Within HSE06, a neutral H interstitial in MgLa2Sn8 (P4/mmm) (33-atom cell) is found to have an average DOS within approximately ±0.4 eV of the Fermi level of 0.437 states/eV per atom.

Within SevenNet-l3i5 (machine-learned potential), intermetallic V₄W₃Cr(110) (P4/mmm) (6.4 Å film) is found to have a surface energy σ of 3.31 J/m2.

intermetallic MgAg₂Cu (I4̄m2) was studied in PET-OMat-S (machine-learned potential), where its elastic stiffness c44 equals 40.54 GPa and its Poisson's ratio (Hill) equals 0.366.

Within MACE-MPA-0 (machine-learned potential), intermetallic Ti₄Ta₄W₃ (C2/m) is found to have a lowest zone-centre optic mode frequency (negative when imaginary) of 37.51 cm⁻¹.

intermetallic Ni₂MnGa(100) (I4/mmm) (3.7 Å film) was studied in LDA, where its theoretical Eg equals 0.00 eV. Experiment gives bulk Ni2MnGa (phase not stated) a band gap of 0 eV (metallic, no gap).

CaLa2Cu4Si4 (Immm) was studied in r2SCAN+SOC, where its average DOS within approximately ±0.4 eV of the Fermi level equals 0.412 states/eV per atom.

Within PBEsol, Cu3AgCd2Ge2S2Te6 (P1) is found to have a cell volume per atom of 26.3 Å³ per atom.

intermetallic Au₂AgIn (I4̄m2) was studied in PET-OMAD-S (machine-learned potential), where its VRH shear modulus G equals 20.86 GPa, its Hill-averaged Young's modulus equals 58.95 GPa, its elastic stiffness c11 equals 137.8 GPa, its elastic stiffness c12 equals 102.9 GPa, its elastic stiffness c13 equals 99.27 GPa and its elastic stiffness c33 equals 140.6 GPa.

Within BEEF-vdW, the barium gold germanide BaAuGe (P2₁3) is found to have an average DOS within approximately ±0.4 eV of the Fermi level of 0.493 states/eV per atom.

A neutral Te vacancy (site 1 of 2) in Mg3Cd3S4Te2 (Pm) (48-atom cell, from the pure elements) was studied in PBEsol, where its formation enthalpy equals 1.96 eV.

The point defect Hᵢ (q = 0) in lithium palladium bromide Li₂PdBr₆ (P3̄1m) (27-atom cell, from the pure elements) was studied in r2SCAN+D3(BJ) (remark: doubtful), where its formation enthalpy equals 0.25 eV.

Mn3FeB4 (Pm) was studied in HSE06, where its average DOS within approximately ±0.4 eV of the Fermi level equals 0.239 states/eV per atom, its spin polarization near EF equals 13.66 % and its highest spin moment of any atom equals 2.740 μB.

Within AM05, Sb substituting for P (site 2 of 2) in Mg2Si2P3As (C2) (1 in 12) (remark: doubtful: it includes the strain energy of another functional's geometry) is found to have a substitutional energy of 1.02 eV.

The point defect As_Au in intermetallic Nb₃Au₂ (I4/mmm) (1 in 10) was studied in optB88-vdW, where its average DOS within approximately ±0.4 eV of the Fermi level equals 0.625 states/eV per atom.

The point defect V_Al (q = 0) (site 1 of 2) in gallium aluminum arsenide GaAl₆As₇ (R3) (56-atom cell) was studied in r2SCAN, where its M_tot per cell equals 3 μB and its highest spin moment of any atom equals 0.327 μB.

the aluminum indium gallium phosphide AlIn₃Ga₆P₁₀ (P1) was studied in optB88-vdW, where its hole effective mass (harmonic mean over directions) equals 0.224 m0.

Within r2SCAN, the point defect In_Ti in titanium tin sulfide TiSnS₄ (I4̄) (1 in 5) is found to have a cell parameter a of 5.612 Å, a lattice constant c of 10.24 Å, an average nearest-neighbor distance at the 4-coordinate dopant site of 2.470 Å and a volumetric strain based on volume per atom of 0.103 %.

Within SCAN+rVV10, Si7C2Ge5 (C2) (remark: doubtful: it includes the strain energy of another functional's geometry) is found to have a ΔHf of 0.09 eV atom⁻¹.

Sc₃As₂S (C2/m) was studied in LDA, where its cell volume per atom equals 18.4 Å³ per atom.

ZnSnP₂ (zinc tin diphosphide) (Fdd2) was studied in rSCAN, where its me* equals 0.10 m0.

C substituting for B in Mg2B (P-3m1) (1 in 18) was studied in HSE06, where its substitutional energy equals 0.85 eV.

The point defect Bi_Sb in francium lead antimonide FrPbSb (C2/m) (1 in 12) was studied in PBEsol, where its substitutional energy equals 0.13 eV.

Zr substituting for Ti (6-fold site) in TiO2(B) (C2/m) (1 in 12) was studied in HSE06, where its substitutional energy equals -0.77 eV.

Within r2SCAN, a (100)-oriented slab of strontium copper oxide SrCuO₂ (about 9 Å thick, with Zn for the outermost Cu) is found to have an average DOS within approximately ±0.2 eV of the Fermi level of 0.246 states/eV per atom and a highest spin moment of any atom of 0.132 μB.

The point defect Ta_Nb (5-fold site) in Hf₂Nb₂CN₂ (Imm2) (10% Ta) was studied in r2SCAN, where its average DOS within approximately ±0.4 eV of the Fermi level equals 0.389 states/eV per atom.

Within HSE06, the (112̄0) surface plane of potassium barium antimonide KBaSb (P6₃/mmc) (8.9 Å film) is found to have a surface energy σ of 0.43 J/m2.

Within r2SCAN, the (101̄0) surface plane of ThNF (thorium nitride fluoride) (R3̄m) (6.9 Å film) is found to have an electron affinity of 2.41 eV.

Within r2SCAN+D3(BJ), the (110) surface plane of rubidium sodium ruthenium fluoride Rb₂NaRuF₆ (Fm3̄m) (12.0 Å film) is found to have a magnetization M of 0.10 μ_B/atom.

intermetallic Rh₅Pd(110) (P4/mmm) (3.8 Å film) was studied in PBEsol, where its E_vac − EF equals 5.31 eV.

Cd₅S₃Se₂(010) (Cm) (6.3 Å film) was studied in optB88-vdW, where its ionization energy equals 5.82 eV.

The (010) surface of La2PtPd2 (Immm) (13.3 Å film) was studied in vdW-DF3-opt2, where its E_vac − EF equals 3.82 eV.

intermetallic Zr₈Cu(100) (I4/mmm) (9.5 Å film) was studied in HSE06, where its theoretical Eg equals 0.00 eV.